compound & case & method & remark & barrier to migrate 10 Å from its lowest site [eV] \\
\hline
Sr atom inserted into amorphous La$_2$O$_3$ & defect charge +2, ensemble average over cells & PBEsol on r²SCAN geometries & not checked against measurements; a learned potential made the glass; a saddle is unconfirmed; the glass settles at the lowest site, which raises the barrier & 6.13 \\